Calculated properties

formula	symmetry	theory	states at the Fermi level [per eV per atom]
AgAu6In	Amm2, orthorhombic	DFT-r2SCAN	0.28
La2MgRh3As4	P-4m2, tetragonal	DFT-r2SCAN	0.37
La3Ag4Al4	Immm, orthorhombic	DFT-r2SCAN	0.75
ScCoSi3	Cmmm	DFT-r2SCAN	0.42
La3Rh7B2	I4/mmm, tetragonal	DFT-r2SCAN	0.68
V4CrSi3	I4/mcm, tetragonal	DFT-r2SCAN	0.63
MgBi2	Cmcm	r2SCAN+rVV10	0.41
MgNi2Ga5	Immm, orthorhombic	DFT-r2SCAN	0.34